Ti5Si4 (P41212) was studied in BEEF-vdW, where its DOS within ~0.4 eV of EF equals 0.652 states/eV per atom.
Within BEEF-vdW, a neutral Ta vacancy (site 2 of 2) in Ta2WMoN4 (P2/m) (supercell of 32 atoms) is found to have a DOS within ~0.4 eV of EF of 0.362 states/eV per atom.
Within HSEsol, the (100) surface of BaMg2PtAu (I4mm) (4.4 Å film) is found to have a theoretical band gap of 0.0 eV.
The (100) surface plane of BaLaSi2 (Cmcm) (t_film = 11.4 Å) was studied in TASK, where its electron work function equals 2.6 eV.
The (11-20) surface plane of TlMnSbI6 (P312) (t_film = 15.0 Å) was studied in r2SCAN+rVV10 (remark: doubtful: it includes the strain energy of another functional's geometry), where its surface energy per unit area equals 0.2 J m⁻².
Within HISS, the (11-20) surface plane of ZnInPS (R3m) (t_film = 16.0 Å) (remark: doubtful: it includes the strain energy of another functional's geometry) is found to have a surface energy per unit area of 0.6 J m⁻².
Within GGA-PBEsol, the (010) surface plane of Pd6AgZn2 (Fmmm) (t_film = 10.9 Å) is found to have a DOS within ~0.2 eV of EF of 0.532 states/eV per atom.
Be3ZnTe4 (P-43m) was studied in PBEsol+SOC, where its theoretical largest energy gap near the Fermi level equals 1.522 eV and its theoretical energy separation between the highest filled and lowest empty states equals 1.522 eV.